crystal; symmetry; method; optical refractive index; double refraction; lab value
CuO₄TiZn; No. 74; HSE06, on the structure from r2SCAN, of the electrons alone, at long wavelengths; 2.160; 0.175; -
CaTa₂O₆ (calcium metatantalate); No. 162; r2SCAN, of the electrons alone, at long wavelengths; 1.992; 0.332; -
NaO₃Ru; No. 62; HSE06, on the structure from r2SCAN, of the electrons alone, at long wavelengths; 3.344; 0.092; -
HfO2; I4/m; PBE0, of the electrons alone, at long wavelengths; 1.755; 0.004; HfO2 (phase not stated): refractive index = 2.08 (at 480 nm)
BaLaNbNiO₆; No. 11; HSE06, on the structure from r2SCAN+U, of the electrons alone, at long wavelengths; 2.164; 0.078; -
CsLuGeO4; Pna21; r2SCANh, of the electrons alone, at long wavelengths; 1.626; 0.012; -
O₇PbTi₃; No. 11; HSE06, of the electrons alone, at long wavelengths; 2.313; 0.075; -
Y₂W₃O₁₂ (yttrium tungstate); No. 2; r2SCAN0, of the electrons alone, at long wavelengths; 1.716; 0.047; -
CuNa₂O₄Zr; No. 12; HSE06, on the structure from r2SCAN+U, of the electrons alone, at long wavelengths; 1.919; 0.376; -
PrLuTeO6; I4; r2SCAN0, of the electrons alone, at long wavelengths; 1.712; 0.119; -
MgO₃V; No. 62; HSE06, on the structure from r2SCAN+U, of the electrons alone, at long wavelengths; 2.384; 0.163; -
ordered Ge₀.₅Si₀.₅As; No. 8; r2SCAN, of the electrons alone, at long wavelengths; 2.212; 0.497; -
Fe₂O₄Sr; No. 62; HSE06, on the structure from r2SCAN+U, of the electrons alone, at long wavelengths; 2.256; 0.083; -
F₂MgO₄WZn; No. 13; r2SCANh, of the electrons alone, at long wavelengths; 1.884; 0.242; -
CoNb₂O₆ (cobalt niobate); No. 136; HSE06, on the structure from r2SCAN+U, of the electrons alone, at long wavelengths; 2.345; 0.087; -
LuZn3Hf3F21; C2/c; PBE0, of the electrons alone, at long wavelengths; 1.395; 0.006; -